Computed values

formula & space group & case & method & remark & result & experimental value \\
\hline
Co4NbW & No. 216 & - & DFT-PBE & - & density of states within about 0.2 eV of the Fermi level 1.686 states/eV per atom; spin polarisation near the Fermi level -6.72 %; largest spin moment on one atom 0.169 μB & - \\
HfSSe & P3m1 & +2% biaxial strain in the (0001) plane & PBE+D3(BJ) & - & volume 24 Å³ per atom & - \\
brookite O2Ti & No. 61 & (010) biaxial strain, ε = +0.8% & GFN1-xTB (tight binding) & - & hole mass (harmonic mean over directions) 2.460 m_e; energy relative to the unstrained cell 0.931 meV/atom; mean in-plane stress, positive in tension 1.927 GPa & unstrained O2Ti (anatase, I41/amd): hole mass = 0.8 m_e \\
Co5Fe2MnPd4 & No. 25 & - & SevenNet-l3i5 (machine-learned potential) & without LO-TO splitting & top optical phonon 310 cm⁻¹ & - \\
AlCoCu2 & No. 160 & - & MACE-MPA-0 (machine-learned potential) & - & volume 12 Å³ per atom & - \\
CIn2KP & No. 99 & (110) biaxial strain, ε = -0.75% & DFT-r2SCAN & - & energy relative to the unstrained cell 0.890 meV/atom; mean in-plane stress, positive in tension -0.649 GPa & - \\
AgAlTe2 & No. 6 & +3% axial strain along [100] at fixed cross-section & DFT (LDA) & doubtful: the average over energy may be far from the value at the Fermi level itself, and can even change the other way & density of states within about 0.4 eV of the Fermi level 0.479 states/eV per atom & - \\
GeSb2S4 & R3m & - & DFT-PBE & - & calculated smallest direct gap 0.207 eV & - \\